Simulation summary

## TaV2C2 (Immm)
DFT-HSE06 results
lowest optical phonon frequency at Γ (imaginary shown as negative): 144.1 cm⁻¹

## scandium telluride (ScTe2) (Immm)
DFT-HSE06 results
remark: doubtful: it includes the strain energy of another functional's geometry
formation energy from the elements: -1.14 eV per atom

## rubidium potassium zinc sulfide (RbKZnS) (F-43m)
DFT-r2SCAN results
elastic stiffness coefficient c44: 11.18 GPa
ν_VRH: 0.292
polycrystalline P-wave velocity: 3.250 km s⁻¹
shear sound speed (polycrystalline): 1.761 km s⁻¹
Debye temperature from elastic constants: 187.8 K

## Mg6S5Te (R3)
PET-OMat-S (machine-learned potential) results
remark: without LO-TO splitting
ω_max(Γ): 339 cm⁻¹

## As3SeS2Cl3 (R3)
rVV10 results
a-axis length: 6.424 angstrom
unit-cell parameter c: 17.84 angstrom
theoretical density: 3.705 g/cc
mean nearest-neighbour (NN) spacing: 2.603 angstrom

## ordered ZnP0.5Sb1.5 (Cmc21)
rSCAN results
electronic density of states near the Fermi level (within about 0.4 eV): 0.166 states/eV per atom

## potassium lutetium oxide (KLuO2) (P63/mmc)
MACE-MPA-0 (machine-learned potential) results
elastic stiffness coefficient c44: 31.56 GPa
ν_VRH: 0.253
polycrystalline P-wave velocity: 4.844 km s⁻¹
shear sound speed (polycrystalline): 2.784 km s⁻¹
Debye temperature from elastic constants: 369.1 K

## Sr2CuP2O8 (C2/m)
HLE17 results
calculated bandgap: 0.95 eV

## molybdenum cobalt nickel silicide (Mo3Co2NiSi3) (P3m1)
RPA@r2SCAN results
formation energy from the elements: 0.13 eV per atom

## BaBi2O4 (R-3m)
DFT (LDA) results
electron effective mass m*: 2.10 m_0

## silver manganese titanium selenide (AgMnTiSe4) (Imma)
HISS results
calculated bandgap: 0.00 eV

## CsSnSbBr6 (P312)
TM results
calculated smallest direct gap: 2.637 eV

## lead mercury telluride (Pb4HgTe5) (C2/m)
DFT-PBEsol results
calculated bandgap: 0.00 eV

## zirconium vanadium antimonide (Zr2VSb) (P4/mmm), fixed Zr2NbSb cell
WC results
electronic density of states near the Fermi level (within about 0.2 eV): 0.862 states/eV per atom
mean Fermi velocity ⟨v_F⟩: 2.876 10⁵ m/s

## K3TaSeTe3 (R3m), uniaxial strain ε = -0.5% along [0001]
DFT-PBEsol results
electron effective mass m*: 0.95 m_0

## TiMoRuCo3 (R3m)
DFT-r2SCAN results
electronic density of states near the Fermi level (within about 0.2 eV): 1.528 states/eV per atom